Simulation summary

Within r2SCAN meta-GGA, Cu5Si (R32) is found to have a crystal density of 8.32 g/cm³, a signed distance to the hull of all other phases (positive above) of 15 meV/atom, a cohesive energy of the solid of 4.08 eV per atom and an electronic density of states at the Fermi level N(EF) of 0.28 per eV per atom. Experimentally, Cu5Si (γ, β-Mn type, P4132) has a density of 7.94 g/cm³.
Within r²SCANh, Ag₄₀GaSb₇S₃₂ (Cm) is found to have a theoretical band gap in the presence of spin-orbit coupling of 1.53 eV, a crystal density of 6.07 g/cm³ and a signed distance to the hull of all other phases (positive above) of 18 meV/atom.
Cs₂AgNbS₄ (Fddd) was studied in r²SCAN+rVV10, where its magnetic moment equals 0.00 μ_B/atom.
Within r2SCAN meta-GGA, LuCu₂Ga (101̄6) (P6₃/mmc) is found to have a surface energy of 1.52 J m-2.
Ba₃TiO₅ (I4/mcm) was studied in r2SCAN meta-GGA, where its bulk modulus B0 equals 75 GPa.
Within r2SCAN meta-GGA, the (101) surface of Li2Mg2Ag5 (P-1) is found to have a surface energy of 0.87 J m-2.
An Al interstitial in BaCu₁₀P₄ (C2/m) was studied in r2SCAN meta-GGA, where its Al-induced change in net cell magnetic moment (one atom added) equals 0.00 μ_B.
Within r2SCAN meta-GGA, a B interstitial in antiperovskite Sc₃InN (Pm3̄m) is found to have a binding energy (BE) of one additional B atom of -1.46 eV, a relaxation volume Ω_rel of an interstitial boron atom of 9.8 Å3 and a B-induced change in net cell magnetic moment (one atom added) of 0.00 μ_B.
Within r2SCAN meta-GGA, the (100) surface of CaPt3Si2 (C2/m) is found to have a surface energy of 1.13 J m-2.
Within r2SCAN meta-GGA, the (221) surface of Zr2WSi2 (P4/mbm) is found to have a surface energy of 2.34 J m-2.
TcFe₁₂ (R3̄) was studied in r2SCAN meta-GGA, where its rigidity modulus equals 63 GPa and its E-modulus equals 168 GPa.
A F interstitial in HfTi₃N₄ (Pm3̄m) was studied in r2SCAN meta-GGA (remark: with the framework broken), where its binding energy (BE) of one additional F atom equals -0.48 eV.
Within HSE06 hybrid DFT, AgAl₁₅Bi₈As₈ (C2) is found to have a theoretical band-gap energy of 0.00 eV.
HgHfS₂ (P2/m) was studied in vdW-DF3-opt2, where its formation energy per atom equals -1.20 eV per atom.
A substitutional N impurity at the O site in BaSr₃O₄ (Pm3̄m) was studied in the study of a defect (r²SCAN, against HSE06's band edges), where its defect formation enthalpy at mid-gap EF under the growth conditions most favourable to the defect equals 0.92 eV.
monoclinic AlNbO4 (C2/m) was studied in r2SCAN meta-GGA, where its elongation of the crystal's equilibrium form equals 1.048, its flatness of the Wulff construction equals 1.06, its largest {hkl} Wulff area fraction equals 29 %, its mean surface energy of the equilibrium morphology equals 0.95 J m-2, its energy of formation of a 5 nm nanocrystal equals -2.994 eV per atom and its Wulff crystal sphericity equals 0.87.